Calculated properties

Σ99 (771)[1-10] symmetric tilt grain boundary in diamond-cubic C
functional: PBEsol
remark: from thin grains and few k-points, so it can be tenths of an eV off; a lower structure may exist
highest occupied level relative to the bulk valence band maximum: 0.00 eV
lowest unoccupied level relative to the bulk conduction band minimum: -0.72 eV

the (031) twin boundary in monoclinic HfO2
functional: PBEsol
remark: from thin grains and few k-points, so it can be tenths of an eV off
highest occupied level relative to the bulk valence band maximum: 0.21 eV
lowest unoccupied level relative to the bulk conduction band minimum: -0.26 eV